We ran harmonic transition-state theory on optB88-vdW//rev-vdW-DF2 on the reaction hfac* + O* → CF3C(O)CC(CF3)O* + OH* on Ru(0001) (hfac: hexafluoroacetylacetonate) (remark: the same calculation in rev-vdW-DF2 missed its lab check on barriers; a much lower path may exist) and found that its base-10 logarithm of the per-site forward rate constant in s⁻¹ at 200 °C and unit coverages is -5.1, its base-10 logarithm of the per-site forward rate constant in s⁻¹ at 300 °C and unit coverages is -1.7, its base-10 logarithm of the per-site forward rate constant in s⁻¹ at 400 °C and unit coverages is 0.6 and its log10 of the site-normalized backward rate constant in s⁻¹ at unit coverages, 300 °C is 3.8.

When cyclo[C(C)CCHCHCHCH]_ad → CCHCHCHCHCC_ad on the (110) surface of Mo is calculated with harmonic transition-state theory on RPBE//rev-vdW-DF2, the log10 of the rate constant of the forward reaction in s⁻¹ at 200 °C is 3.9, the log10 of the rate constant of the forward reaction in s⁻¹ at 300 °C is 5.5, the log10 of the rate constant of the forward reaction in s⁻¹ at 400 °C is 6.7 and the log10 kb(300 °C) in s⁻¹, backward reaction is -1.5.

We ran harmonic transition-state theory on RPBE//rev-vdW-DF2 on cyclo[CCCHCHCCHCHCH]_ad → CCHCHCHCCHCHC_ad on the (111) surface of Rh and found that its log10 of the rate constant of the forward reaction in s⁻¹ at 200 °C is 2.7, its log10 of the rate constant of the forward reaction in s⁻¹ at 300 °C is 4.6, its log10 of the rate constant of the forward reaction in s⁻¹ at 400 °C is 5.9 and its log10 kb(300 °C) in s⁻¹, backward reaction is -0.1.